First-principles data

Within r2SCAN+SOC, Fr2NaTlI6 (No. 225) is found to have an energy separation of the spin-split valence bands of 0.00 meV, a VB spin-splitting coefficient α of 0.00 eV Å, a spin splitting Δ_CB of 0.00 meV and a spin-splitting parameter α of the conduction band of 0.00 eV Å.
BaRhBiSb (No. 63) was studied in r2SCAN+rVV10, where its L* equals 73, its colour parameter a* equals 1, its CIE b* equals 9 and its C* value in CIELAB color space equals 9.